DFT results

Within DFT (PBEsol), polar orthorhombic HfO₂ doped with 3.12% Sr (cation-site basis) with both compensating (1.56%) and uncompensated (1.56%) vacancies on the O sites (zero stress, one Hf₃₁SrO₆₂ special quasirandom structure (SQS)) (remark: not checked against measurements) is found to have a mean static k value at fixed strain of 22.6, a direction-averaged optical permittivity of 5.26, an ε11^S (static, a = long axis) of 20.2, a constant-strain static dielectric constant, b-axis component of 24.3 and a static dielectric constant parallel to the polarization axis c at constant strain of 23.2.